First-principles data

At the scalar-relativistic ωB97M-V level, an isolated neutral K–Ba atom pair (zero of energy at infinitely separated atoms, lowest electronic state obtained) (remark: not checked against measurements) shows an E_int at R = 2 Å of 8.366 eV, an E_int at R = 2.2 Å of 4.830 eV, an E_int at R = 2.4 Å of 2.944 eV, an E_int at R = 2.6 Å of 1.927 eV, an E_int at R = 2.8 Å of 1.345 eV and an E_int at R = 3 Å of 0.981 eV.
According to scalar-relativistic PBE0, an isolated neutral He–Zr atom pair (zero of energy at infinitely separated atoms, lowest electronic state obtained) (remark: not checked against measurements) has an E_int at R = 1.3 Å of 5.654 eV, an E_int at R = 1.4 Å of 3.567 eV, an E_int at R = 1.5 Å of 2.182 eV, an E_int at R = 1.6 Å of 1.310 eV, an E_int at R = 1.8 Å of 0.456 eV and an E_int at R = 2 Å of 0.170 eV.
At the scalar-relativistic PBE0 level, an isolated neutral Ti–Zr atom pair (zero of energy at infinitely separated atoms, lowest electronic state obtained) (remark: not checked against measurements) shows an E_int at R = 0.6 Å of 864.3 eV, an E_int at R = 0.7 Å of 516.8 eV, an E_int at R = 0.8 Å of 307.5 eV, an E_int at R = 0.9 Å of 185.0 eV, an E_int at R = 1 Å of 115.4 eV and an E_int at R = 1.1 Å of 71.44 eV.
According to scalar-relativistic ωB97M-V, an isolated neutral Li–F atom pair (zero of energy at infinitely separated atoms, lowest electronic state obtained) (remark: not checked against measurements) has an E_int at R = 0.6 Å of 52.82 eV, an E_int at R = 0.7 Å of 32.86 eV, an E_int at R = 0.8 Å of 18.13 eV, an E_int at R = 0.9 Å of 8.248 eV, an E_int at R = 1 Å of 2.064 eV and an E_int at R = 1.1 Å of -1.663 eV.
At the scalar-relativistic MP2 level, an isolated neutral Na–Kr atom pair (zero of energy at infinitely separated atoms, lowest electronic state obtained) (remark: not checked against measurements) shows an E_int at R = 0.2 Å of 7617.5 eV, an E_int at R = 0.25 Å of 4796.6 eV, an E_int at R = 0.3 Å of 3145.7 eV, an E_int at R = 0.35 Å of 2140.7 eV, an E_int at R = 0.4 Å of 1511.4 eV and an E_int at R = 0.45 Å of 1105.2 eV.
At the scalar-relativistic PBE0 level, an isolated neutral Mg–Cd atom pair (zero of energy at infinitely separated atoms, lowest electronic state obtained) (remark: not checked against measurements) shows an E_int at R = 0.5 Å of 1108.0 eV, an E_int at R = 0.6 Å of 631.7 eV, an E_int at R = 0.7 Å of 386.0 eV, an E_int at R = 0.8 Å of 248.2 eV, an E_int at R = 0.9 Å of 160.9 eV and an E_int at R = 1 Å of 103.0 eV.
According to scalar-relativistic ωB97M-V, an isolated pair of neutral Pd and Cd atoms (lowest electronic state found, relative to the separate atoms) (remark: not checked against measurements) has an E_int at R = 0.35 Å of 8606.2 eV, an E_int at R = 0.4 Å of 5914.4 eV, an E_int at R = 0.45 Å of 4251.7 eV, an E_int at R = 0.5 Å of 3155.5 eV, an E_int at R = 0.6 Å of 1801.7 eV and an E_int at R = 0.7 Å of 1027.9 eV.
At the scalar-relativistic LDA level, an isolated neutral N–Sb atom pair (zero of energy at infinitely separated atoms, lowest electronic state obtained) (remark: not checked against measurements) shows an E_int at R = 1.6 Å of -3.888 eV and an E_int at R = 1.8 Å of -5.195 eV.
At the scalar-relativistic ωB97M-V level, an isolated neutral N–Sn atom pair (zero of energy at infinitely separated atoms, lowest electronic state obtained) (remark: not checked against measurements) shows an E_int at R = 0.15 Å of 11428.3 eV, an E_int at R = 0.2 Å of 6652.3 eV, an E_int at R = 0.25 Å of 4128.9 eV, an E_int at R = 0.3 Å of 2705.2 eV, an E_int at R = 0.35 Å of 1868.1 eV and an E_int at R = 0.4 Å of 1346.1 eV.
At the scalar-relativistic PBE0 level, an isolated pair of neutral As and Lu atoms (lowest electronic state found, relative to the separate atoms) (remark: not checked against measurements) shows an E_int at R = 0.35 Å of 8146.0 eV, an E_int at R = 0.4 Å of 5500.7 eV, an E_int at R = 0.45 Å of 3852.9 eV, an E_int at R = 0.5 Å of 2770.8 eV, an E_int at R = 0.6 Å of 1481.7 eV and an E_int at R = 0.7 Å of 812.8 eV.
At the scalar-relativistic PBE0 level, an isolated neutral S–Tl atom pair (zero of energy at infinitely separated atoms, lowest electronic state obtained) (remark: not checked against measurements; lacks spin-orbit coupling, which matters here) shows an E_int at R = 1 Å of 146.9 eV, an E_int at R = 1.1 Å of 94.40 eV, an E_int at R = 1.2 Å of 61.35 eV, an E_int at R = 1.3 Å of 39.73 eV, an E_int at R = 1.4 Å of 25.23 eV and an E_int at R = 1.5 Å of 15.40 eV.
According to scalar-relativistic Hartree-Fock, an isolated pair of neutral Tc and Ru atoms (lowest electronic state found, relative to the separate atoms) (remark: not checked against measurements) has an E_int at R = 0.3 Å of 11142.1 eV, an E_int at R = 0.35 Å of 7647.8 eV, an E_int at R = 0.4 Å of 5327.5 eV, an E_int at R = 0.45 Å of 3752.4 eV, an E_int at R = 0.5 Å of 2731.2 eV and an E_int at R = 0.6 Å of 1554.8 eV.
At the scalar-relativistic MP2 level, an isolated neutral He–Fe atom pair (zero of energy at infinitely separated atoms, lowest electronic state obtained) (remark: not checked against measurements) shows an E_int at R = 0.05 Å of 10375.0 eV, an E_int at R = 0.07 Å of 6552.9 eV, an E_int at R = 0.1 Å of 3869.6 eV, an E_int at R = 0.125 Å of 2725.3 eV, an E_int at R = 0.15 Å of 2016.9 eV and an E_int at R = 0.2 Å of 1199.2 eV.
At the scalar-relativistic LDA level, an isolated neutral Zr–La atom pair (zero of energy at infinitely separated atoms, lowest electronic state obtained) (remark: not checked against measurements) shows an E_int at R = 1.4 Å of 46.32 eV, an E_int at R = 1.5 Å of 28.65 eV, an E_int at R = 1.6 Å of 16.90 eV, an E_int at R = 1.8 Å of 3.573 eV, an E_int at R = 2 Å of -2.030 eV and an E_int at R = 2.2 Å of -3.912 eV.
At the scalar-relativistic ωB97M-V level, an isolated pair of neutral K and Sn atoms (lowest electronic state found, relative to the separate atoms) (remark: not checked against measurements) shows an E_int at R = 1.2 Å of 75.59 eV, an E_int at R = 1.3 Å of 52.47 eV, an E_int at R = 1.4 Å of 36.41 eV, an E_int at R = 1.5 Å of 25.32 eV, an E_int at R = 1.6 Å of 17.69 eV and an E_int at R = 1.8 Å of 8.771 eV.
At the scalar-relativistic LDA level, an isolated pair of neutral He and Sc atoms (lowest electronic state found, relative to the separate atoms) (remark: not checked against measurements) shows an E_int at R = 1.2 Å of 6.129 eV, an E_int at R = 1.3 Å of 3.879 eV, an E_int at R = 1.4 Å of 2.434 eV, an E_int at R = 1.5 Å of 1.531 eV, an E_int at R = 1.6 Å of 0.981 eV and an E_int at R = 1.8 Å of 0.467 eV.
According to scalar-relativistic LDA, an isolated neutral He–W atom pair (zero of energy at infinitely separated atoms, lowest electronic state obtained) (remark: not checked against measurements) has an E_int at R = 0.35 Å of 672.0 eV, an E_int at R = 0.4 Å of 474.9 eV, an E_int at R = 0.45 Å of 342.5 eV and an E_int at R = 0.5 Å of 250.8 eV.
According to scalar-relativistic MP2, an isolated pair of neutral Ne and Os atoms (lowest electronic state found, relative to the separate atoms) (remark: not checked against measurements; lacks spin-orbit coupling, which matters here) has an E_int at R = 0.9 Å of 127.7 eV, an E_int at R = 1 Å of 80.85 eV, an E_int at R = 1.1 Å of 51.20 eV, an E_int at R = 1.2 Å of 32.47 eV, an E_int at R = 1.3 Å of 20.79 eV and an E_int at R = 1.4 Å of 13.62 eV.
At the scalar-relativistic ωB97M-V level, an isolated neutral Co–Xe atom pair (zero of energy at infinitely separated atoms, lowest electronic state obtained) (remark: not checked against measurements) shows an E_int at R = 0.7 Å of 683.4 eV, an E_int at R = 0.8 Å of 421.1 eV, an E_int at R = 0.9 Å of 259.4 eV, an E_int at R = 1 Å of 160.0 eV, an E_int at R = 1.1 Å of 101.4 eV and an E_int at R = 1.2 Å of 66.58 eV.
According to scalar-relativistic r²SCAN, an isolated neutral Mo–Os atom pair (zero of energy at infinitely separated atoms, lowest electronic state obtained) (remark: not checked against measurements) has an E_int at R = 0.8 Å of 646.5 eV, an E_int at R = 0.9 Å of 380.6 eV and an E_int at R = 1 Å of 225.9 eV.
At the scalar-relativistic LDA level, an isolated pair of neutral Mg and V atoms (lowest electronic state found, relative to the separate atoms) (remark: not checked against measurements) shows an E_int at R = 0.45 Å of 815.6 eV, an E_int at R = 0.5 Å of 595.0 eV, an E_int at R = 0.6 Å of 342.1 eV, an E_int at R = 0.7 Å of 215.8 eV, an E_int at R = 0.8 Å of 144.5 eV and an E_int at R = 0.9 Å of 96.79 eV.
At the scalar-relativistic MP2 level, an isolated pair of neutral Sn and Bi atoms (lowest electronic state found, relative to the separate atoms) (remark: not checked against measurements; lacks spin-orbit coupling, which matters here) shows an E_int at R = 2 Å of 2.757 eV, an E_int at R = 2.2 Å of -0.524 eV and an E_int at R = 2.4 Å of -1.749 eV.
According to scalar-relativistic PBE0, an isolated neutral V–Re atom pair (zero of energy at infinitely separated atoms, lowest electronic state obtained) (remark: not checked against measurements; lacks spin-orbit coupling, which matters here) has an E_int at R = 1.6 Å of 0.094 eV and an E_int at R = 1.8 Å of -2.064 eV.
According to scalar-relativistic r²SCAN, an isolated neutral Pd–Bi atom pair (zero of energy at infinitely separated atoms, lowest electronic state obtained) (remark: not checked against measurements; lacks spin-orbit coupling, which matters here) has an E_int at R = 1.2 Å of 137.6 eV, an E_int at R = 1.3 Å of 88.75 eV, an E_int at R = 1.4 Å of 56.61 eV, an E_int at R = 1.5 Å of 35.78 eV, an E_int at R = 1.6 Å of 22.22 eV and an E_int at R = 1.8 Å of 7.426 eV.
According to scalar-relativistic ωB97M-V, an isolated neutral Ga–Ir atom pair (zero of energy at infinitely separated atoms, lowest electronic state obtained) (remark: not checked against measurements) has an E_int at R = 0.35 Å of 8264.0 eV, an E_int at R = 0.4 Å of 5623.3 eV, an E_int at R = 0.45 Å of 3959.5 eV, an E_int at R = 0.5 Å of 2844.6 eV, an E_int at R = 0.6 Å of 1489.7 eV and an E_int at R = 0.7 Å of 815.5 eV.
According to scalar-relativistic MP2, an isolated neutral N–Ar atom pair (zero of energy at infinitely separated atoms, lowest electronic state obtained) (remark: not checked against measurements) has an E_int at R = 2.4 Å of 0.424 eV, an E_int at R = 2.6 Å of 0.192 eV, an E_int at R = 2.8 Å of 0.079 eV and an E_int at R = 3 Å of 0.027 eV.
According to scalar-relativistic ωB97M-V, an isolated pair of neutral K and Rh atoms (lowest electronic state found, relative to the separate atoms) (remark: not checked against measurements) has an E_int at R = 2 Å of -0.219 eV and an E_int at R = 2.2 Å of -0.607 eV.
According to scalar-relativistic CCSD(T), an isolated neutral Si–Rb atom pair (zero of energy at infinitely separated atoms, lowest electronic state obtained) (remark: not checked against measurements) has an E_int at R = 0.3 Å of 3931.3 eV, an E_int at R = 0.35 Å of 2690.7 eV, an E_int at R = 0.4 Å of 1929.1 eV, an E_int at R = 0.45 Å of 1432.5 eV, an E_int at R = 0.5 Å of 1074.5 eV and an E_int at R = 0.6 Å of 605.9 eV.
At the scalar-relativistic MP2 level, an isolated neutral Zr–Cs atom pair (zero of energy at infinitely separated atoms, lowest electronic state obtained) (remark: not checked against measurements) shows an E_int at R = 1.4 Å of 64.03 eV, an E_int at R = 1.5 Å of 44.19 eV, an E_int at R = 1.6 Å of 30.62 eV, an E_int at R = 1.8 Å of 14.37 eV, an E_int at R = 2 Å of 6.529 eV and an E_int at R = 2.8 Å of 0.107 eV.
At the scalar-relativistic Hartree-Fock level, an isolated neutral Ga–Tl atom pair (zero of energy at infinitely separated atoms, lowest electronic state obtained) (remark: not checked against measurements) shows an E_int at R = 0.35 Å of 8710.1 eV, an E_int at R = 0.4 Å of 5989.9 eV, an E_int at R = 0.45 Å of 4238.8 eV, an E_int at R = 0.5 Å of 3036.8 eV, an E_int at R = 0.6 Å of 1598.3 eV and an E_int at R = 0.7 Å of 901.0 eV.
According to scalar-relativistic PBE0, an isolated neutral S–Rh atom pair (zero of energy at infinitely separated atoms, lowest electronic state obtained) (remark: not checked against measurements) has an E_int at R = 1.2 Å of 35.11 eV, an E_int at R = 1.3 Å of 20.28 eV, an E_int at R = 1.4 Å of 10.92 eV, an E_int at R = 1.5 Å of 4.936 eV, an E_int at R = 1.6 Å of 1.127 eV and an E_int at R = 1.8 Å of -2.608 eV.
At the scalar-relativistic PBE0 level, an isolated neutral Li–Ag atom pair (zero of energy at infinitely separated atoms, lowest electronic state obtained) (remark: not checked against measurements) shows an E_int at R = 1.4 Å of 4.079 eV, an E_int at R = 1.5 Å of 2.270 eV, an E_int at R = 1.6 Å of 1.014 eV, an E_int at R = 1.8 Å of -0.494 eV and an E_int at R = 2 Å of -1.230 eV.